Formula	Case	Theory	Remark	Shortest B(adsorbate)-Ru(surface) bond length [Å]
BH3 adsorbed on Ru(0001)-(2×2)-O with 0.25 ML O in hcp hollows	coverage 0.99 per nm², intact	rev-vdW-DF2	at best metastable, as a reacted form is lower in r2SCAN+rVV10	2.18